Computed values

DFT (r2SCAN) run on Bi3Co3O11 (111) (Pn-3, No. 201) finished: specific surface energy = 1.03 J/m2
r²SCAN+U+rVV10 run on CuNOF4 (213) (I4cm, No. 108) finished: specific surface energy = 0.29 J/m2
DFT (r2SCAN) run on MgSb2Se2S2 (102) (Pnma, No. 62) finished: specific surface energy = 0.21 J/m2
r²SCAN+rVV10 run on Sr2MgBi2 (011) (Cmc21, No. 36) finished: specific surface energy = 0.68 J/m2
DFT (r2SCAN) run on anatase HfO2 (I41/amd), (213) surface finished: specific surface energy = 1.35 J/m2
DFT (r2SCAN) run on CuAu2TaTe4 (P31), (10-11) surface (remark: may be polar) finished: specific surface energy = 0.41 J/m2
DFT (r2SCAN) run on scheelite-type CaMoO4 (I41/a), (001) surface finished: specific surface energy = 0.56 J/m2
r²SCAN+rVV10 run on TlPb2Br5 (thallium dilead pentabromide) (I4/mcm, No. 140), (001) surface plane, another cut of the same face (remark: may be polar) finished: specific surface energy = 0.39 J/m2
r²SCAN+rVV10 run on InGa (P4/mmm), (100) surface finished: specific surface energy = 0.57 J/m2
DFT (r2SCAN) run on SrBi4Ta2O11Te (100) (Pmc21, No. 26) finished: specific surface energy = 0.42 J/m2
DFT (r2SCAN) run on LuScNi4B4C2 (P4/mmm), (112) surface, no spin finished: specific surface energy = 1.78 J/m2
DFT (PBEsol) run on Ac2InGe2 (100) (P4/mbm, No. 127) finished: specific surface energy = 0.90 J/m2
DFT (r2SCAN) run on Ag2ZnSiTe4 (103) (I-42m, No. 121) finished: specific surface energy = 0.34 J/m2
DFT (r2SCAN) run on Zr2CoNiGeSb (100) (I212121, No. 24), spin polarisation off finished: specific surface energy = 1.97 J/m2
DFT (r2SCAN) run on MnGe2O6 (110) (P42/mnm, No. 136) finished: specific surface energy = 1.14 J/m2
DFT (r2SCAN) run on Ba4Bi2Cd2O10(O2) (P1, No. 1), (01-1) surface plane finished: specific surface energy = 0.73 J/m2
DFT (r2SCAN) run on Y3InN (100) (Pm-3m, No. 221) finished: specific surface energy = 1.17 J/m2
DFT (r2SCAN) run on CaMg4SnBi2 (Amm2), (001) surface (remark: may be polar) finished: specific surface energy = 0.31 J/m2
DFT (r2SCAN) run on K2TiTeO6 (311) (Fm-3m, No. 225) (remark: may be polar) finished: specific surface energy = 1.02 J/m2
DFT (r2SCAN) run on anti-CdI2-type ditantalum carbide (01-13) finished: specific surface energy = 3.27 J/m2
DFT (r2SCAN) run on Na4Ca4Mn8Sn3Sb5 (P4mm), (001) surface finished: specific surface energy = 0.35 J/m2
r²SCAN+rVV10 run on ordered KMg2BiTe0.5Se0.5 (101) (P21, No. 4) finished: specific surface energy = 0.42 J/m2
r²SCAN+rVV10 run on ordered In0.25Ga0.75S (0001) (P3m1, No. 156), another cut of the same face finished: specific surface energy = 0.13 J/m2
DFT (r2SCAN) run on Ba2Mg4Bi3Sb (01-13) (P3m1, No. 156) finished: specific surface energy = 0.47 J/m2